Simulation summary

| formula | symmetry | system | method | E_vac − E_F [eV] |
|---|---|---|---|---|
| Al2Ba3Sn2 | Immm, no. 71 | (100) surface plane, 6.9 Å thick layer | hybrid DFT (HSE06) | 2.60 |